First-principles data

With r2SCAN with a full core hole, we obtain for an O atom (neighbours Ga at 2.00 Å (which has 5 O), In at 2.11 Å (4 O), Zn at 2.14 Å (4 O), In at 2.26 Å (5 O); 2.76 Å from the defect) at an O vacancy (charge +2; the missing O was bonded to 2 In, 1 Ga and 1 Zn; nearest metals Ga at 2.0 Å, Zn at 2.0 Å, In at 2.2 Å, In at 2.7 Å and In at 2.8 Å) in low-density non-crystalline InGaZnO4 (mass density 5.53 g/cm³) (1 eV broadening applied, energy calibrant: measured ZnO peak) (remark: such values missed their lab check; a learned potential made the glass) a 5th peak energy in O K-XANES (of 5 peaks) of 542.4 eV.
Calculations on an O atom (neighbours Ga at 1.85 Å (which has 4 O), In at 2.09 Å (5 O), In at 2.14 Å (5 O)) in a-InGaZnO (In:Ga:Zn = 2:3:1) (defect-free, melt-quenched sample 7, broadened by 1 eV, energy scale aligned to the experimental peak of ZnO) with LAK with a full core hole on r2SCAN geometries (remark: such values missed their lab check; a learned potential made the glass) yield a 5th peak energy in O K-XANES (of 5 peaks) of 545.8 eV.
Calculations on an O atom (neighbours Ga at 1.94 Å (which has 5 O), In at 2.20 Å (6 O), In at 2.22 Å (5 O), In at 2.46 Å (5 O); 1.55 Å from the defect) at an O vacancy (charge 0; the missing O was bonded to 2 In and 1 Ga; nearest metals Ga at 1.6 Å, In at 1.7 Å, In at 2.7 Å, In at 2.9 Å and Ga at 3.4 Å) in amorphous InGaO_x (In/Ga = 1/2) (1 eV broadening applied, energy calibrant: measured ZnO peak) with r2SCAN with half a core hole (remark: such values missed their lab check; a learned potential made the glass) yield a 5th peak energy in O K-XANES (of 5 peaks) of 545.5 eV.
With r2SCAN with half a core hole, we obtain for an O atom (neighbours Zn at 2.04 Å (which has 5 O), In at 2.10 Å (5 O), In at 2.18 Å (5 O), In at 2.28 Å (5 O); 2.36 Å from the defect) at an O vacancy (charge +2; the missing O was bonded to 4 In; nearest metals In at 2.3 Å, In at 2.4 Å, In at 2.5 Å, In at 2.6 Å and Ga at 3.5 Å) in a-InGaZnO (In:Ga:Zn = 3:1:2) (1 eV broadening applied, energy calibrant: measured ZnO peak) (remark: such values missed their lab check; a learned potential made the glass) a 5th peak energy in O K-XANES (of 5 peaks) of 545.4 eV.
Calculations on an O atom (neighbours Zn at 1.88 Å (which has 3 O), Zn at 1.95 Å (4 O), In at 2.10 Å (5 O)) in amorphous InZnO_x (In/Zn = 1/3) (defect-free, melt-quenched sample 6, broadened by 1 eV, energy scale aligned to the experimental peak of ZnO) with LAK with a full core hole on r2SCAN geometries (remark: such values missed their lab check; a learned potential made the glass) yield a 5th peak energy in O K-XANES (of 5 peaks) of 544.4 eV.
Calculations on an O atom (neighbours Ga at 1.80 Å (which has 3 O), Ga at 1.95 Å (5 O), Zn at 1.95 Å (4 O); 2.7 Å from the defect) at an O vacancy (charge +2; the missing O was bonded to 1 In, 1 Ga and 1 Zn; nearest metals Ga at 2.4 Å, Zn at 2.6 Å, In at 2.6 Å, Ga at 2.8 Å and Ga at 2.9 Å) in a-InGaZnO (In:Ga:Zn = 1:4:1) (1 eV broadening applied, energy calibrant: measured ZnO peak) with LAK with a full core hole on r2SCAN geometries (remark: such values missed their lab check; a learned potential made the glass) yield a 5th peak energy in O K-XANES (of 5 peaks) of 547.2 eV.
With LAK with a full core hole on r2SCAN geometries, we obtain for an O atom (neighbours Ga at 1.77 Å (which has 3 O), Zn at 1.96 Å (4 O), Zn at 2.02 Å (4 O); 1.86 Å from the defect) at an O vacancy (charge +2; the missing O was bonded to 1 Ga and 2 Zn; nearest metals Zn at 2.0 Å, Ga at 2.0 Å, Zn at 2.5 Å, Zn at 3.2 Å and Ga at 3.2 Å) in amorphous Ga-Zn oxide (Ga:Zn = 1:5) (1 eV broadening, energy scale calibrated to ZnO's measured peak) (remark: such values missed their lab check; a learned potential made the glass) a 5th peak energy in O K-XANES (of 5 peaks) of 546.1 eV.
Calculations on an O atom (neighbours In at 2.05 Å (which has 4 O), In at 2.07 Å (5 O), In at 2.11 Å (5 O); 2.75 Å from the defect) at an O vacancy (charge 0; the missing O was bonded to 3 In; nearest metals In at 1.9 Å, In at 2.5 Å, In at 2.5 Å, In at 3.1 Å and In at 3.3 Å) in amorphous InZnO_x (In/Zn = 5/1) (1 eV broadening applied, energy calibrant: measured ZnO peak) with r2SCAN with half a core hole (remark: such values missed their lab check; a learned potential made the glass; it may ionize in a larger cell) yield a 5th peak energy in O K-XANES (of 5 peaks) of 545.7 eV.
With r2SCAN with half a core hole, we obtain for an O atom (neighbours Ga at 1.86 Å (which has 4 O), In at 2.16 Å (6 O), In at 2.16 Å (6 O)) in amorphous InGaO_x (In/Ga = 2/1) (lower-energy rearrangement of defect-free quenched sample 1, with a broadening of 1 eV, photon energies calibrated to the peak measured for ZnO) (remark: such values missed their lab check; a learned potential made the glass) a 5th peak energy in O K-XANES (of 5 peaks) of 546.0 eV.
Calculations on an O atom (neighbours Zn at 1.95 Å (which has 4 O), Zn at 1.99 Å (4 O), Zn at 2.01 Å (4 O), Zn at 2.11 Å (4 O)) in a-InGaZnO (In:Ga:Zn = 1:3:6) (defect-free, melt-quenched sample 6, broadened by 1 eV, energy scale aligned to the experimental peak of ZnO) with r2SCAN with a full core hole (remark: such values missed their lab check; a learned potential made the glass) yield a 5th peak energy in O K-XANES (of 5 peaks) of 546.6 eV.